We ran SevenNet-l3i5 (machine-learned potential) on Sr2TiSnO6 (I4/m) and found that its volume per atom is 13.0 Å³/atom.
When ordered In0.5Al0.5P0.5As0.5 (Pm) is calculated with PET-OMAD-S+D3(BJ) (machine-learned potential), the volume per atom is 23.4 Å³/atom.